Simulation summary

Calculations on the orthorhombic Pb3O4(100) surface in Pbam (13.6 Å thick film) with HSE06 yield a valence band maximum below the vacuum level of 6.6 eV.
Calculations on the tetragonal Zn2ZrSc(110) surface in P4/mmm (11.5 Å thick film) with SCAN+rVV10 yield a vacuum work function of 4.0 eV.